Crystal & Case & Method & Wiberg bond order from Zn to water \\
\hline
aqueous [Zn(H$_{2}$O)$_{6}$]²⁺ ion & singlet octahedral complex & ωB97M-V/SMD//B3LYP-D4 with no outer waters & 0.11 \\